magnesium zinc lead arsenide (MgZnPb2As4) (I-4) was studied in PET-OMat-S (machine-learned potential), where its softest optical mode frequency at q = 0 (negative if unstable) equals 44.94 1/cm. MgRhZn (Amm2) was studied in r2SCAN, where its computed band gap equals 0.00 eV.